Computed values

## Al2Se5 [No. 12], isolated sheet, 2 ML
rVV10 results
harmonic average of the effective mass of holes over crystal directions: 0.696 m₀

## RhSeI [P21/m]
rev-vdW-DF2 results
remark: doubtful: two programs disagree under rev-vdW-DF2
harmonic average of the effective mass of holes over crystal directions: 1.070 m₀

## MgBeSn2As4 [No. 82]
DFT-PBEsol results
harmonic average of the effective mass of holes over crystal directions: 0.121 m₀
isotropic shear modulus μ (Hill approximation): 29.32 GPa
Hill-averaged Young's modulus: 75.35 GPa
C11: 81.32 GPa
C12: 46.25 GPa

## Bi4STeSe4 [No. 8]
r²SCAN+D3(BJ) results
harmonic average of the effective mass of holes over crystal directions: 0.263 m₀
formation energy referenced to the Cm phases of Bi4STe5 and Bi4SSe5: -3.997 meV per atom

## Sc2O2ClBr [No. 25]
HISS results
remark: doubtful
harmonic average of the effective mass of holes over crystal directions: 1.520 m₀

## SrScAgSe3 [No. 63]
DFT-r2SCAN results
harmonic average of the effective mass of holes over crystal directions: 0.434 m₀
median energy of optical transitions: 4.668 eV

## ordered Cs0.6Rb0.4I [No. 12]
DFT (LDA) results
harmonic average of the effective mass of holes over crystal directions: 1.155 m₀

## Zr2O2TeS [No. 74]
TASK results
harmonic average of the effective mass of holes over crystal directions: 0.529 m₀

## BaSrBi2NiTe2O12 [No. 146]
DFT-r2SCAN results
remark: doubtful
harmonic average of the effective mass of holes over crystal directions: 5.112 m₀

## Cu4Mg2SiGeSe4S4 [No. 38]
DFT (LDA) results
harmonic average of the effective mass of holes over crystal directions: 0.395 m₀

## Ag4AlGa3Te8 [No. 1]
DFT-PBEsol results
harmonic average of the effective mass of holes over crystal directions: 0.627 m₀
formation energy referenced to the P21/c phases of AgGaTe2 and AgAlTe2: 0.620 meV per atom

## CaLaPTe [R3m]
DFT-PBEsol results
harmonic average of the effective mass of holes over crystal directions: 0.365 m₀
isotropic shear modulus μ (Hill approximation): 32.66 GPa
Hill-averaged Young's modulus: 81.73 GPa
C11: 99.27 GPa
C12: 30.47 GPa